Computed values

Rb3Li3ZnCd2S6 (F222) | PBEsol | mixing energy relative to RbLiCdS2 and RbLiZnS2 in the I-4m2 structure -2.072 meV atom⁻¹ | harmonic mean of the directional hole effective masses 0.765 m_0